trigonal ordered Mg₀.₅Zn₀.₅S₀.₇₅Se₀.₂₅ (space group #156) (-0.8% biaxial strain in the (0001) plane) was studied in DFT-PBEsol, where its elastic strain energy equals 1.101 meV atom⁻¹ and its ⟨σ_∥⟩ (tension positive) equals -0.936 GPa.
Zn2SSe (space group P3m1) (-1% uniaxial strain along [0001]) was studied in MACE-MPA-0 (machine-learned potential), where its elastic strain energy equals 0.732 meV atom⁻¹ and its uniaxial stress (tension positive) equals -1.052 GPa.
trigonal Sr₃ZrTi₂O₉ (space group #164) (+1.5% biaxial strain in the (11-20) plane, other dimensions held) was studied in rigid-ion Morse (force field), where its elastic strain energy equals 6.974 meV atom⁻¹ and its ⟨σ_∥⟩ (tension positive) equals 5.596 GPa.
Within MACE-MPA-0 (machine-learned potential), B20 MnSi (space group #198) (+1.6% uniaxial strain along [111]) is found to have an elastic strain energy of 2.632 meV atom⁻¹ and a uniaxial stress (tension positive) of 4.475 GPa.
Within MACE-MPA-0 (machine-learned potential), orthorhombic Ga₂AlSb₃ (space group #44) (+3% uniaxial strain along [100]) is found to have an elastic strain energy of 5.538 meV atom⁻¹ and a uniaxial stress (tension positive) of 1.959 GPa.
A sheet of ordered W₀.₅Mo₀.₅S₂ (+1.5% uniaxial strain in its plane, at right angles to a shortest lattice vector, other dimensions held) was studied in DFT-PBEsol, where its elastic strain energy equals 2.679 meV atom⁻¹ and its in-plane uniaxial stress (+ tensile, − compressive) equals 2.022 N/m.
orthorhombic Hf₂NbVO₈ (space group #35) (-3% uniaxial strain along [100], other dimensions held) was studied in PET-OMat-S (machine-learned potential), where its elastic strain energy equals 15.92 meV atom⁻¹ and its uniaxial stress (tension positive) equals -14.29 GPa.
tetragonal Mg₂SO (space group #123) (+1% biaxial strain in the (001) plane, other dimensions held) was studied in DFT-PBEsol, where its elastic strain energy equals 1.884 meV atom⁻¹ and its ⟨σ_∥⟩ (tension positive) equals 2.299 GPa.
Within LAK, trigonal ordered HgS₀.₅Se₀.₅ (space group #156) (-3.6% biaxial strain in the (0001) plane, other dimensions held) is found to have an elastic strain energy of 27.89 meV atom⁻¹ and a ⟨σ_∥⟩ (tension positive) of -4.411 GPa.
tetragonal RbCuTe (space group #129) (+1% biaxial strain in the (001) plane) was studied in PBE+D3, where its elastic strain energy equals 0.738 meV atom⁻¹ and its ⟨σ_∥⟩ (tension positive) equals 0.409 GPa.
Within PET-MAD-S 1.6 (machine-learned potential), monoclinic InGaO₃ (space group #8) (-0.8% biaxial strain in the (010) plane) is found to have an elastic strain energy of 1.314 meV atom⁻¹ and a ⟨σ_∥⟩ (tension positive) of -2.171 GPa.
Within PET-OMat-S (machine-learned potential), YBCO (YBa2Cu3O7) (+1.5% shear strain between [010] and [100]) is found to have an elastic strain energy of 0.814 meV atom⁻¹ and a shear stress σ_s of 1.258 GPa.